DFT results

WC run on Ta3NbSi4C8 (I-4m2), neutral Si vacancy, 32-atom cell, from the pure elements (remark: doubtful: it includes the strain energy of another functional's geometry) finished: formation enthalpy = 2.4 eV